Compound, Case, Method, Calculated band-gap energy [eV], measured
WC-type NbN, under 3 GPa pressure, rSCAN, 0.00, "NbN (δ, cubic, Fm-3m) at ambient pressure: band gap = 0 eV (a metal, no gap)"